Simulation summary

1. a-Nb2O5, reaction Nb-O + NH3 → Nb-NH2 + H-O of one molecule with one Nb-O bond, attack on the Nb of an NbO5 unit at one 1.84 Å bond chosen for a low saddle point, leaving O shared by 2 Nb with a bridging angle of 132°: rev-vdW-DF2 on r2SCAN+rVV10 geometries (remark: the same calculation in r2SCAN+rVV10 missed its lab check on reaction energies; a learned potential made the glass; other bonds change too; the search is unsure in glasses with a metal) reaction energy (from the free gas and the empty glass, negative if favourable) -1.01 eV
2. InP (110) surface, bare before adsorption, with 1.4 × 10¹⁴ N atoms/cm² adsorbed, cell area 1.47 nm²: r2SCAN+rVV10 (remark: a rebuilt layer, which a real surface needn't reach; this coverage is unstable against its neighbours, or a lower structure was missed) mean Bader charge before the modification (surface P bonded to 2 N of the added atoms) -0.82 e, mean Bader charge after the modification (surface P bonded to 2 N of the added atoms) 1.94 e
3. B1 magnesium monoxide, Na–vacancy complex (Na_Mg–V_O), in the q = -1 charge state: r²SCAN (remark: such values missed their lab check, which had only other elements; the frozen core may make Mg's shifts 10 to 20% too large) initial-state Mg 2p binding-energy shift from the perfect crystal (mean over 4 atoms 2.4 Å from the defect's centre) -0.37 eV, initial-state Mg 2p binding-energy shift from the perfect crystal (mean over 5 atoms 3.1 Å from the defect's centre) -0.38 eV, initial-state Mg 2p binding-energy shift from the perfect crystal (one atom 3.8 Å from the defect's centre) -0.37 eV, initial-state Mg 2p binding-energy shift from the perfect crystal (mean over 3 atoms 4.4 Å from the defect's centre) -0.52 eV
4. amorphous In-Ga-Zn oxide (In:Ga:Zn = 1:3:6), O atom (bonded to 1 In, 1 Ga and 1 Zn; 2.82 Å from the defect) at an O vacancy holding two H (charge +2; as one H on metal and a hydroxyl; the missing O was bonded to 4 Zn; nearest metals Zn at 1.8 Å, Zn at 2.1 Å, Zn at 2.7 Å, Zn at 2.9 Å and Ga at 3.5 Å): r²SCAN (remark: such values missed their lab check; a learned potential made the glass) quadrupole coupling C_Q of ¹⁷O 5.06 MHz, field-gradient asymmetry η 0.12
5. SiFCH3(ads) → CH3(ads) + SiF(ads) on NiSi(010) (Ni–Si termination, axis order b < a < c): rev-vdW-DF2 (remark: not checked against measurements) reaction energy (each species adsorbed separately) -0.39 eV
6. HfO2/SiO2 on Si(001), Hf atom (bonded to 6 O at 1.95 to 2.47 Å; 2.5 Å from the defect's centre; 0.6 Å into the amorphous HfO2 from the SiO2/HfO2 interface nearest the channel's upper face) at an O vacancy (charge 0; 1.6 Å into the amorphous HfO2 from the SiO2/HfO2 interface nearest the channel's upper face) in a stack: HSE06 ΔSCF (remark: atoms' shifts narrowly missed their lab check; one small model of the interface; atoms move off their sites; the defect has rebonded away from its first site; without the defect, a final state kept from drawing electrons into an empty level; a final state kept from drawing electrons into an empty level; the frozen core made Hf's shifts 21% too large in test molecules) core-level Hf 4f binding-energy shift (relative to the same atom without the defect) -0.69 eV
7. (111) face of bare copper, ordered monolayer of the alcohol C10H5F17O (R-OH → RO* + ½ H2, R = 1H,1H,2H,2H-perfluorodecyl), surface density 3.64 molecules per nm², 2 in each cell: BEEF-vdW on rev-vdW-DF2 geometries (remark: this kind of calculation missed its lab check; such changes were mostly too negative) change in work function on coating 0.89 eV
8. amorphous phase of In-Ga-Zn-O with 1:1:4 cation stoichiometry, O atom (bonded to 1 In and 2 Zn; to 2 In and 2 Zn without the defect; 2.81 Å from the defect) at an O vacancy holding two H (charge +2; as one H on metal and a hydroxyl; the missing O was bonded to 2 In and 2 Zn; nearest metals In at 1.9 Å, Zn at 2.1 Å, Zn at 2.2 Å, Ga at 3.1 Å and In at 3.2 Å): r²SCAN (remark: such values missed their lab check; a learned potential made the glass) quadrupole coupling C_Q of ¹⁷O 3.79 MHz, field-gradient asymmetry η 0.79
9. bulk MnCl2 (R-3m), etch reaction MnCl2(s) + 2 Hacnac(g) → Mn(acnac)2(g) + 2 HCl(g) (acnac = 4-iminopent-2-en-2-olate): r2SCAN+rVV10 (remark: a structure isn't fully relaxed; another spin state is close in energy) overall reaction energy per atom removed 2.50 eV
10. α-cristobalite SiO2(101) with a single-silanol density of 4.9 nm⁻², band of the bend of OH bonded to Hf and Si (one mode per cell) at the reacting site before the step O-HfI3* + H2O → O-HfI2(OH)* + HI (earlier: HfI4 binds at O-H and loses I as HI), simulation cell of 1.6 nm²: PBEsol (remark: such values missed their lab check in r2SCAN+rVV10) harmonic wavenumber 1176 cm-1
11. a 6-atom Au cluster on monolayer 1T-SnS2, unreacted with the surface: rev-vdW-DF2 (remark: the same calculation in r2SCAN+rVV10 missed its lab check) energy of the heaped or upright form less the flat-lying form -0.11 eV
12. amorphous phase of In-Ga-Zn-O with 2:3:1 cation stoichiometry, O atom (bonded to 1 In and 2 Ga; 3.28 Å from the defect) at interstitial H (charge +1; as a hydroxyl; nearest metals Zn at 2.5 Å, Ga at 2.6 Å, In at 2.6 Å, In at 2.7 Å and In at 2.7 Å): HSE06 on r2SCAN geometries (remark: such values missed their lab check; a learned potential made the glass; the sign means little, as η is near 1) quadrupole coupling C_Q of ¹⁷O -5.53 MHz
13. amorphous phase of In-Ga-Zn-O with 3:2:1 cation stoichiometry, O atom (bonded to 3 In and 1 Zn at 2.07 to 2.20 Å), non-defective cell, melt-quench realization 6: r2SCAN with semicore states (remark: such values missed their lab check; a learned potential made the glass) quadrupole coupling C_Q of ¹⁷O 2.05 MHz
14. the reaction SiH2I2* → SiHI2* + H* on Co/Si-terminated CoSi(100) precovered with 8.5 Cl per nm², 1.17 nm² cell: optB88-vdW//rev-vdW-DF2 (remark: the same calculation in rev-vdW-DF2 missed its lab check on clean surfaces' barriers; the surface itself rearranges; it may split as it lands; the layer rearranges into a higher form than its reference, and a lower one may exist) activation barrier from the adsorbed reactant 2.20 eV
15. a-InGaZnO4 obtained at a quenching rate of 270 K ps⁻¹, O atom (bonded to 2 Ga and 1 Zn; 3.34 Å from the defect) at an O vacancy with one H 2.3 Å away (charge -1; as H on metal; the missing O was bonded to 2 In and 2 Zn; the metals nearest to the vacant site are Zn at 1.6 Å, In at 1.8 Å, Zn at 1.9 Å, In at 2.3 Å and Ga at 3.4 Å): LAK on r2SCAN geometries (remark: such values missed their lab check; a learned potential made the glass; it may ionize in a larger cell; metals trap two of the electrons, and in HSE06 such forms are almost never as stable as charge +1) quadrupole coupling C_Q of ¹⁷O 5.26 MHz
16. wet-etch step in which aqueous HF2⁻ breaks the Hf-O bond of the HfO2 cluster model Hf(OH)F2-OHf(OH)3, extra explicit waters: 3, etchant: 1 M, path: new group binds to the metal first: LC-ωPBE-D3(BJ)/SMD//B3LYP-D4 (remark: this method missed its lab check; includes the metal's uptake of water; the metal may hold too few waters; forms with a further bridge, which can be much lower, were left out) Gibbs energy of the reactant complex relative to the separated reactants (25 °C) -86.9 kJ/mol, Gibbs energy of the first transition state relative to the separated reactants (Hf-F forms and H transfer, 25 °C) -79.1 kJ/mol, Gibbs energy of the first intermediate relative to the separated reactants (with the bond whole and a new group other than water on the metal, 25 °C) -161.4 kJ/mol, Gibbs energy of the second transition state relative to the separated reactants (Hf-F forms and H transfer, 25 °C) -121.8 kJ/mol, Gibbs energy of the second intermediate relative to the separated reactants (with the bond whole and a new group other than water on the metal, 25 °C) -195.9 kJ/mol, Gibbs energy of the third transition state relative to the separated reactants (Hf-O breaks, 25 °C) -134.1 kJ/mol